Simulation summary

## gaseous Fe(dmamp)3, dmamp: 1-dimethylamino-2-methyl-2-propoxo
r2SCAN-D4//PBE0-D3(BJ) results
energy of the quartet relative to the sextet: 45.3 kJ/mol

## one cesium atom on an unsupported, defect-free monolayer of 1H-WS2
r2SCAN+rVV10 results
remark: this method missed its lab check
binding energy at the most stable site, relative to the free atom (positive = bound): 1.72 eV
energy at the top of the pass-through barrier, relative to the atom far from the sheet: 13.63 eV
ΔE at the most stable site vs. bulk Cs: -0.94 eV
energy relative to bulk Cs at the transition state for passing through: 14.41 eV

## 4H-SiC (P63mc, No. 186), calcium-for-silicon substitution (Ca_Si), k configuration on the Si sublattice, M(q = 0) = 2 μ_B, M(q = -1) = 1 μ_B
HISS results
remark: the spin is unsure; from an extrapolated curve; such barriers missed their lab check, and real ones can be far lower
classical electron capture barrier at charge 0 from the configuration coordinate diagram: 1.60 eV
ΔEb for hole capture, q = -1 (classical, from potential energy curves along the configuration coordinate): 0.45 eV

## loss of O⁻ from LaOBr on gas-phase electron attachment to leave neutral LaBr
CCSD(T)//ωB97X-D3(BJ) results
remark: not checked against measurements; a ground state's spin is unsure
thermochemical threshold at 0 K: 6.38 eV